When ZrTaWC₃ (P3̄m1) ([11̄00] axis strained by -2.4%, remaining dimensions unchanged) is calculated with DFT-PBEsol, the average nearest-neighbor distance ⟨dNN⟩ is 2.187 angstrom, the shortest Ta–neighbor distance in the first coordination shell is 2.190 angstrom and the largest Ta–ligand distance in the first coordination shell is 2.222 angstrom.
We ran PET-MAD-S 1.6 (machine-learned potential) on CuGaSSe (Cc) (biaxial ε∥ = -1.2%, (100) plane) and found that its mean atomic volume is 20 Å³/atom.
When a two-dimensional structure of SnBi₂Te₄ is calculated with HSE06@PBE, the computed band gap is 1.0 eV.
We ran DFT-PBE on BST50 (P4/mmm) (under biaxial strain of +1.5% in the (100) plane, other dimensions fixed) and found that its CBM effective mass is 0.57 m₀.
We ran DFT (LDA) on ordered Ga₀.₅In₀.₅Sb (P3m1) and found that its mean atomic volume is 31 Å³/atom.
We ran PET-OMat-S (machine-learned potential) on Ti₄Co₅Ni (P4/mmm) (+0.8% strain applied along the [100] axis) and found that its mean atomic volume is 13 Å³/atom.
When indium (I4₁/amd) is calculated with DFT-r2SCAN (remark: doubtful), the ρ_calc is 6.941 g cm⁻³. In experiments on In (distorted ccp, I4/mmm), the density is 7.31 g/cm³.
We ran PET-OMat-S (machine-learned potential) on InGa4AsSb4 (R3m) (+2% biaxial strain in the (0001) plane) and found that its mean atomic volume is 31 Å³/atom.
When WSe3 (Pm-3m) is calculated with DFT-PBE, the mean atomic volume is 30 Å³/atom.
We ran HSE06@PBE on tetragonal tungsten(VI) oxide (P4/nmm) (+2.25% strain applied along the [001] axis) and found that its computed band gap is 2.2 eV. Experimentally, unstrained WO3 (P21/c) has a band gap of 2.7 eV.
We ran DFT-PBE on Ti2Pt2SiGe (P-4m2) (+1.6% biaxial strain in the (001) plane) (remark: doubtful) and found that its CBM effective mass is 0.53 m₀.
We ran PET-OMat-S (machine-learned potential) on ordered Sc₀.₅In₀.₅N (P3̄m1) and found that its polycrystalline shear modulus in the Voigt-Reuss-Hill approximation is 110.7 GPa, its VRH-averaged elastic modulus E is 274.9 GPa, its largest normal-mode wavenumber at the simulation cell's Brillouin-zone center is 605.9 cm-1 and its energy relative to the ordered P3m1 structure is -9.144 meV per atom.
We ran SevenNet-0 (machine-learned potential) on HfNbSi₂O₈ (I4̄) and found that its mean atomic volume is 10 Å³/atom.
When 2H-WSe2 (P63/mmc) is calculated with DFT (LDA), the CBM effective mass is 0.52 m₀.
We ran DFT-PBE on InAl3O6 (Cm) (+2.4% biaxial strain in the (010) plane) and found that its computed smallest direct gap is 3.281 eV.
We ran DFT-PBE on GaMn (Pm-3m) (remark: not the ground state) and found that its maximum local spin moment is 2.560 Bohr magnetons.
When Al₃TaO₇ (Cmmm) is calculated with DFT-PBEsol (remark: doubtful: it includes the strain energy of another functional's geometry), the ΔEf is -2.5 eV atom⁻¹.
When ordered Sn₀.₁Si₀.₄Ge₀.₅ (Cm) (+1.5% strain applied along the [010] axis) is calculated with GFN1-xTB (tight binding), the total energy per atom referenced to zero strain is 1.504 meV per atom and the axial stress under uniaxial loading (tensile positive) is 1.350 GPa.
We ran DFT-PBE on Hg₃CdS₂Te₂ (P4/mmm) (P = 3 GPa) and found that its mean atomic volume is 24 Å³/atom.
When Si₃C (P4̄m2) is calculated with DFT-PBE, the mean atomic volume is 15 Å³/atom.
When SnPbO3 (Amm2) is calculated with GLLB-SC, the CBM effective mass is 0.33 m₀.
When VHfTa2Si2 (Amm2) (at 6 GPa) is calculated with DFT-PBE, the D(E) averaged from about 0.2 eV below to about 0.2 eV above EF is 0.717 states/eV per atom.
We ran LAK on ordered Zr₀.₅Ti₀.₅H (Pmmm) (biaxial ε∥ = +1%, (010) plane) and found that its D(E) averaged from about 0.2 eV below to about 0.2 eV above EF is 0.449 states/eV per atom and its average band velocity magnitude at EF is 3.277 10⁵ m/s.
We ran HSE06@PBE on AgBiO₂ (P4mm) and found that its computed smallest direct gap is 1.631 eV.